| Crystal | System | Method | Remark | Energy cost of forcing the molecule through the layer, with respect to the gas [eV] |
|---|---|---|---|---|
| Ir(CH2CHCH2)3 adsorbed on Ir(211) precovered with 2.2 CH2CHCH2 per nm² | 1.82 nm² cell | optB88-vdW//rev-vdW-DF2 | a rough estimate, and no saddle; the path's top lies elsewhere | 0.91 |
| SiH3N(CH3)2 adsorbed on Ni/Si-terminated NiSi(111) precovered with 3.5 N(CH3)2 per nm² | 1.16 nm² cell | rev-vdW-DF2 | a rough estimate, and no saddle; the path's top lies elsewhere | 0.52 |
| Sc(N(CH3)2)3 adsorbed on Al/Sc-terminated Al3Sc(111) precovered with 3.4 CH3CH(CH2)CH3 per nm² | 2.03 nm² cell | r2SCAN+rVV10//rev-vdW-DF2 | a rough estimate, and no saddle; the path's top lies elsewhere | 0.42 |
| Al(CH3)3 on the (110) surface of molybdenum precovered with 8.0 chlorine atoms per nm² | 1.12 nm² cell | r2SCAN+rVV10//rev-vdW-DF2 | a rough estimate, and no saddle; the path's top lies elsewhere | 0.19 |